crystal & space group & system & theory & result & expt. \\
\hline
AcAsTe & Pnma & - & r2SCAN+D4 & theoretical bandgap 0.26 eV & - \\
Tl$_{13}$Sr$_3$ & Im$\bar{3}$m & wavelength: 532, thickness: 10 & DFT (PBEsol) & colour coordinate b* 3; chroma √(a*² + b*²) 3; flat-surface absorptance averaged over the solar spectrum 18 %; T$_{vis}$ (daylight, 10 nm thick film) 30 %; bandwidth of hyperbolic dispersion 0.00 eV; difference in %R between polarizations (λ = 532 nm) 0 points & - \\
Cr$_2$Se$_3$ & R$\bar{3}$c & - & r2SCAN+rVV10 & theoretical density 5.72 g/cm³; E$_{compound}$ − E$_{competing}$ phases 13 meV per atom; atomization energy per atom 3.94 eV per atom & Cr2Se3 (M (monoclinic, I2/m), C2/m): density = 5.84 g/cm³ (X-ray density); Cr2Se3 (phase not stated): cohesive energy = 3.47 eV per atom (heats of formation) \\
AlNaPo$_2$ & I4/mcm & - & r2SCAN, of the electrons alone, at long wavelengths & Δn 0.393; refr. index 2.900 & - \\